Simulation summary

Calculations on ordered Mg₀.₅Hg₀.₅Se₀.₅S₀.₅ (R3m) with HSE06 + SOC yield a undoped conductivity over relaxation time (600 K) of 6.6e-05 ×10¹⁸ per Ω m s and a undoped conductivity over relaxation time (900 K) of 0.0047 ×10¹⁸ per Ω m s.
Calculations on Sr3Fe2O5 (Immm) with r²SCAN+U yield a rms displacement along one axis at 0 K (Sr) of 0.039 Å, a rms displacement along one axis at 0 K (Fe) of 0.040 Å and a rms displacement along one axis at 0 K (O) of 0.061 Å.